Computed values

Compound  Space group  Case  Method  Remark  Result
Y-doped, O-deficient Pca2_1 Hf₀.₅Zr₀.₅O₂ with Y on 6.25% of cation sites and O vacancies on 1.56% (charge-compensating) plus 1.56% (uncompensated) of the O sites  -  fully relaxed, one Hf₁₅Zr₁₅Y₂O₆₂ special quasirandom structure (SQS), single-domain, x_1 along the long axis and x_3 along P, with P referenced to fluorite  LDA  not checked against measurements  piezoelectric constant e33 -1.72 C/m²; piezoelectric constant e31 -0.89 C/m²; piezoelectric constant e32 -1.49 C/m²; piezoelectric constant e15 -0.12 C/m²; piezoelectric constant e24 0.64 C/m²
4H-SiC  P63mc  Ni on Si's site, 4H polytype, charge 0, spin 1, on the hexagonal site of Si, about Cs symmetry, nucleus: Ni with 4 C at 1.95 to 1.97 Å, part of the defect and with the most spin  HSE  not checked against measurements  quadrupole coupling eQVzz/h of ⁶¹Ni 35.0 MHz; field-gradient asymmetry η 0.40
reaction MoO2I2(g) + 4 BH3(g) → Mo(s) + 2 BH2OH(g) + 2 BH2I(g) + H2(g)  -  -  ωB97M(2) with measured sublimation enthalpies  the same calculation in ωB97M-V missed its lab check  reaction enthalpy at 298 K -4.03 eV
reduced-density amorphous InGaZnO₄ (ρ = 5.24 g cm⁻³)  -  Ga atom (bonded to 4 O at 1.81 to 1.89 Å) (the 3rd highest in coupling of 3 such), quenched sample no. 1, free of defects  HSE06 on r2SCAN geometries  such values missed their lab check; a learned potential made the glass  quadrupole coupling C_Q of ⁷¹Ga -15.9 MHz
freestanding ZrO₂ membrane with (001) faces and 6 cation layers, derived from the tetragonal P42/nmc polymorph  -  ε_∥ = -1.5% (biaxial), both faces clean, (hkl) in the 3.6 × 3.6 × 5.2 Å setting  r2SCAN+rVV10  not checked against measurements  mean bond length of O bound to 2 cations (at the surface) 2.02 Å; mean Bader charge of O bound to 2 cations (at the surface) -1.27 e; mean bond length of O bound to 4 cations (at the surface) 2.24 Å; mean Bader charge of O bound to 4 cations (at the surface) -1.33 e
amorphous Ta₂O₅ with 4.7 OH/nm²  -  reaction O-H* + MoO2Cl2 → O-MoO2Cl* + HCl at a full inhibitor layer of bis(dimethylamino)dimethylsilane (bound by SiMe2(NMe2)2 + H* → SiC4H12N* + C2H7N; 3.1 per nm²), less one molecule per cell,, 1.27 nm² supercell, gas pressure 10 Pa  transition-state theory on rev-vdW-DF2//r2SCAN+rVV10  not checked against measurements; one patch of a glass that a learned potential made; the slab has a lower form; with estimated vibrations  log10 of the net rate per site in s⁻¹, ignoring competing reactions (250 °C) -1.0; log10 of the net rate per site in s⁻¹, ignoring competing reactions (400 °C) -1.0; log10 of the net rate per site in s⁻¹, ignoring competing reactions (550 °C) -0.9
phosphosilicate glass with one P to eight Si (modelled as Si32P4O74)  -  reaction Si-O + HBr → Si-Br + H-O of one molecule with one Si-O bond, at one 1.63 Å bond picked for a low transition state, with the attacked Si bonded to 4 O, and the leaving O to 2 Si at an angle of 126° to the bond  transition-state theory on r2SCAN+rVV10  not checked against measurements; the glass is a bond-switching model; may be several orders of magnitude too high; rough, as the saddle's unstable mode wasn't resolved; the attacked bond doesn't fully break; no tunnelling or back reaction  log10 of the rate constant in s⁻¹ (once the molecule is beside the bond, 25 °C) -6.4; log10 of the rate per bond in s⁻¹ (in equilibrium with the gas at 1 bar, 25 °C) -8.1
Ru(0001) bearing an acac adlayer  -  1.59 nm² cell, acac: acetylacetonate  rev-vdW-DF2  not checked against measurements  mean formation energy per adsorbate (0.6 per nm², against CH4(g), H2O(g) and H2(g)) 3.56 eV; mean formation energy per adsorbate (1.3 per nm², against CH4(g), H2O(g) and H2(g)) 3.57 eV; mean formation energy per adsorbate (1.9 per nm², against CH4(g), H2O(g) and H2(g)) 3.62 eV; mean formation energy per adsorbate (2.5 per nm², against CH4(g), H2O(g) and H2(g)) 3.84 eV; mean formation energy per adsorbate (3.1 per nm², against CH4(g), H2O(g) and H2(g)) 3.97 eV; mean formation energy per adsorbate (3.8 per nm², against CH4(g), H2O(g) and H2(g)) 4.31 eV
tetragonal (P42/nmc) HfO2 with Zr on 50% of the cation sites, with the dopants filling adjacent cation planes in turn, normal to the polar phase's c axis  -  stress-free, Hf16Zr16O64 cell  r2SCAN+rVV10  -  mean Bader charge of Zr 2.70 e; mean Bader charge of Hf 2.74 e; mean Bader charge of O -1.36 e
CrB-type ZrPt  -  r2SCAN-optimized geometry with lattice parameters a < c < b  r2SCAN + spin-orbit coupling  the lattice has imaginary phonons at 295 K in one or more functionals  ballistic conductance per area (across the (001) plane) 0.329 ×10¹⁵ S/m²; ballistic conductance per area (across the (100) plane) 0.474 ×10¹⁵ S/m²; ballistic conductance per area (across the (010) plane) 0.321 ×10¹⁵ S/m²; ballistic conductance per area (across the (110) plane) 0.463 ×10¹⁵ S/m²; ballistic conductance per area (across the (101) plane) 0.450 ×10¹⁵ S/m²; ballistic conductance per area (across the (011) plane) 0.321 ×10¹⁵ S/m²
hydroxylated (101) face of α-cristobalite SiO₂ with 4.9 OH nm⁻² present as single silanols  -  band of the Si-I stretch of I bonded to Si (mixed with the skeletal bend at SiH2 bonded to I and O; one mode per cell) at the reacting site before the step O-SiH2I* + H2O → O-SiH2(OH)* + HI (earlier: SiH2I2 binds at O-H and loses I as HI), simulation cell of 1.6 nm²  r2SCAN+rVV10  -  mean length of the stretching bonds 2.470 Å; Cartesian force constant between the bond's two atoms (along the bond) 8.1 eV/Å²
gas-phase dissociative electron attachment e⁻ + Si(O)MeCl → Si(O)Me⁻ + Cl  -  -  ωB97M-V//ωB97X-D3(BJ)  not checked against measurements  thermochemical threshold energy at 0 K 2.69 eV
gaseous GaOCl  -  name: chlorooxogallium  ωB97M-V//ωB97X-D3(BJ)  not checked against measurements  vertical ionization energy 10.24 eV; adiabatic ionization energy 10.00 eV; vertical electron affinity 0.73 eV; adiabatic electron affinity 1.82 eV; anion vertical detachment energy 3.01 eV
amorphous In-Zn oxide (In:Zn = 2:1)  -  defect-free, quenched sample 2  r2SCAN ΔSCF  such values missed their lab check; a learned potential made the glass  change in the mean binding-energy difference O 1s less In 3d (relative to crystalline In2O3) -0.14 eV; change in the mean binding-energy difference O 1s less Zn 2p (relative to crystalline ZnO) -0.52 eV
MgCl₂ on H-MoTe₂ (antiparallel heterobilayer, AbA AcB stacking)  -  bottom-up stacking notation, uppercase anions, strained into a commensurate 1×1 cell  HSE06-D3(BJ) on r2SCAN+rVV10 geometries  not checked against measurements  electrostatic potential step (vacuum above minus below) 80.9 mV
post-reactive complex in the gas-phase reaction of RhF₆ with N₂H₄ to give Rh(NH₂NH)F₅ and HF  -  spin multiplicity 4  ωB97X-D3(BJ)  -  H-F distance (bond that the reaction forms) 0.96 Å; H-F Mayer bond order (bond that the reaction forms) 0.88
gaseous ScCl2(OEt)⁺  -  doublet, cation of: dichloro(ethoxo)scandium  ωB97X-D3(BJ)  -  Hirshfeld charge on the Sc atom 0.87 e; Hirshfeld charge on each Cl atom -0.14 e; Hirshfeld charge on the ethoxo ligand 0.40 e; Hirshfeld spin population on the Sc atom 0.01; Hirshfeld spin population on each Cl atom 0.02; Hirshfeld spin population on the ethoxo ligand 0.96
amorphous In-Ga-Zn oxide (In:Ga:Zn = 4:2:3)  -  Zn atom (bonded to 3 O and 1 H; to 4 O without the defect; 2.07 Å from the defect) at an O vacancy holding one H (charge +1; as H on metal; the missing O was bonded to 2 In and 1 Zn; nearest metals In at 2.0 Å, Zn at 2.1 Å, In at 2.1 Å, Ga at 3.5 Å and In at 3.5 Å)  HSE06 on r2SCAN geometries  such values missed their lab check; a learned potential made the glass  quadrupole coupling C_Q of ⁶⁷Zn 53.6 MHz
amorphous oxide with a metal composition of In:Ga:Zn = 1:3:2  -  O atom (bonded to 1 In and 3 Zn; 3.93 Å from the defect) at interstitial H (charge -1; as H on metal; nearest metals In at 1.8 Å, Ga at 2.7 Å, Ga at 2.7 Å, Zn at 2.8 Å and Zn at 2.9 Å)  r²SCAN  such values missed their lab check; a learned potential made the glass; usually not the lowest form at this charge  quadrupole coupling C_Q of ¹⁷O -2.36 MHz; field-gradient asymmetry η 0.40
gaseous Rh(NH3)  -  name: amminerhodium  CCSD(T)//ωB97X-D3(BJ)  not checked against measurements; spin-contaminated; more diffuse functions might bind the anion more; the ion is at best metastable  anion vertical detachment energy 0.39 eV
NiSi  Pnma  freestanding 0.77-nm-thick (100)-oriented thin film, 12 atomic layers thick, terminated on each side by Si 0.87 Å above the next Ni plane before relaxation, ordered top-side H adsorption at 5.4×10¹⁴ atoms/cm², [010] transport at 300 K  PBEsol on rescaled r2SCAN geometries  not checked against measurements  ballistic conductance per width 6.48 G₀/nm; ballistic conductance per cross-sectional area 0.656 ×10¹⁵ S/m²; ratio to the bulk's ballistic conductance per area 1.14; ratio to the bulk's conductivity (at the same constant relaxation time) 0.617; ratio to the clean film's ballistic conductance (along the same crystal direction) 0.993
pristine Cu(111)  -  ordered monolayer of the carboxylic acid C5H10O2 (R-COOH → RCOO* + ½ H2, R = butyl), areal density 4.55 nm⁻², 1-molecule supercell  rev-vdW-DF2  this kind of calculation missed its lab check; such tilts were far too large  tilt of the tails from the surface normal 41 degrees
amorphous In-Ga oxide (In:Ga = 1:5)  -  Ga atom (neighbours O at 1.76, 1.83, 1.85 and 1.90 Å; nearest metal Ga at 2.97 Å; 4.24 Å from the defect) at an O vacancy (charge +1; the missing O was bonded to 1 In and 2 Ga; nearest metals Ga at 2.1 Å, In at 2.1 Å, Ga at 2.6 Å, Ga at 2.9 Å and Ga at 3.4 Å)  HSE06 on r2SCAN geometries  not checked against measurements; a learned potential made the glass; it may ionize in a larger cell; this method's Ga and In couplings were 30 to 70% too small in two measured radicals; the isotropic part lacks core polarization; this form is never the stable one in HSE06  isotropic ⁶⁹Ga hyperfine coupling 160 MHz; principal ⁶⁹Ga hyperfine value (smallest in size) 154 MHz; principal ⁶⁹Ga hyperfine value (middle in size) 155 MHz; principal ⁶⁹Ga hyperfine value (largest in size) 171 MHz
gaseous B2H6  -  name: diborane  ωB97M-V//ωB97X-D3(BJ)  -  vertical ionization energy 12.01 eV; adiabatic ionization energy 11.09 eV
one Sb adatom on free-standing 1L 1H-MoS₂ with one substitutional Nb (Nb_Mo)  -  adsorption site, 81-atom periodic sheet  r2SCAN+rVV10  -  highest filled level relative to the vacuum (on the atom's side) -5.71 eV; lowest empty level relative to the vacuum (on the atom's side) -4.60 eV
nitrogen incorporated in place of oxygen in an amorphous oxide of In, Ga and Zn in the atomic ratio 1:1:4  -  on a fourfold-coordinated O site with Zn (1.91, 1.95, 1.96 Å) and In (2.18 Å) neighbors in the pristine host  DD-PBE0  a learned potential made the glass; not checked against measurements, and a related check on crystals missed; a single hole may be bound too weakly; one site in one model  effective correlation energy U 0.59 eV
β-Si₃N₄  -  Hg_Si, most stable geometry for each charge state  r²SCAN  the supercell may bias an open shell's anisotropy; not checked against measurements  lowest principal value of the elastic dipole (positive if it expands the crystal) (charge -1, Fermi level at the valence band top) 18.0 eV; middle principal value of the elastic dipole (positive if it expands the crystal) (charge -1, Fermi level at the valence band top) 28.7 eV; highest principal value of the elastic dipole (positive if it expands the crystal) (charge -1, Fermi level at the valence band top) 28.9 eV
Lu₃Pd₄  R-3  r2SCAN-relaxed structure  LAK  -  product ρλ of resistivity and mean free path (constant mean free path, along a) 21.8 ×10⁻¹⁶ Ω m²; product ρλ of resistivity and mean free path (constant mean free path, along c) 23.7 ×10⁻¹⁶ Ω m²; product ρλ of resistivity and mean free path (constant mean free path, from the conductivity's mean over directions) 22.4 ×10⁻¹⁶ Ω m²
monoclinic P21/c HfO₂ with 3.12% Sn substitution on the cation sublattice and 3.12% uncompensated vacancies on the O sublattice  -  stress-free, Hf₃₁SnO₆₂ SQS supercell, one configuration  GGA-PBEsol  not checked against measurements  energy relative to the polar Pca21 phase -63.4 meV per formula unit
bare α-Al2O3(0001)  -  surface Al atom (bonded to 3 O, and to N of the adsorbate; 0.4 Å above the adsorbate-free surface's top heavy atom) beside reacted trisilylamine (split into H8NSi3 (on Al and O) and H (on Al)), coverage 0.73 per nm²  HSE06 ΔSCF on r2SCAN+rVV10 geometries  its lab check passed, but had no case like this; its calibration, in a metal, may not carry over; other products may be lower  core-level Al 2p3/2 binding energy (from the vacuum level of the adsorbate-free surface, calibrated to one measured line) 78.44 eV
Gd-substituted wurtzite AlN (33.3% cation-site substitution)  -  stress-free, Al₃₂Gd₁₆N₄₈ SQS supercell, one configuration, monodomain  r2SCAN+rVV10  this method missed its lab check  piezoelectric constant d33 14.3 pm/V; piezoelectric constant d31 -6.7 pm/V; piezoelectric constant d15 -6.9 pm/V; piezoelectric constant d33,f of a clamped film (along c) 7.61 pm/V
a-Ga-Zn-O (cation ratio Ga:Zn = 1:5)  -  O vacancy holding one H (charge +1)  r²SCAN  not checked against measurements; a learned potential made the glass; without the cell's charged background, about 0.2 eV higher per unit of positive charge; with the core hole its sign may differ; some sites include a lasting rearrangement of the glass  initial-state O 1s binding-energy shift (averaged over the O within 4 Å of the defect, relative to the same atoms without it, mean over 6 sites) 0.10 eV; initial-state O 1s binding-energy shift (averaged over the O within 4 Å of the defect, relative to the same atoms without it, lowest of 6 sites) -0.10 eV; initial-state O 1s binding-energy shift (averaged over the O within 4 Å of the defect, relative to the same atoms without it, highest of 6 sites) 0.22 eV